{"compound": "Al2GaS3", "space_group": "C2/m", "method": "TPSSh", "remark": "doubtful: it includes the strain energy of another functional's geometry", "ΔE_mix vs. C2/m GaS and C2/m AlS [meV atom⁻¹]": -7.193}